Simulation summary

hexagonal LuZnSi (P63/mmc) by DFT (r2SCAN) → ΔEf -0.63 eV atom⁻¹
tetragonal U3Sb2N2 (I4/mmm) by hybrid DFT (HSE06) → ΔEf -1.39 eV atom⁻¹
tetragonal TmNi2B2C (thulium nickel borocarbide) (I4/mmm) by DFT (PBE) → ΔEf -0.52 eV atom⁻¹
orthorhombic HfFeNi2B2 (Cmmm) by DFT (r2SCAN) → ΔEf -0.45 eV atom⁻¹
tetragonal KCu3O4 (P4/mmm) by DFT (r2SCAN) → ΔEf -0.93 eV atom⁻¹
monoclinic CuPS (Cm) by HSEsol → ΔEf -0.29 eV atom⁻¹
monoclinic NaMn2Pd4O12 (P2/m) by r2SCAN+U → ΔEf -1.05 eV atom⁻¹
β-pentalithium aluminate by hybrid DFT (HSE06) → ΔEf -2.29 eV atom⁻¹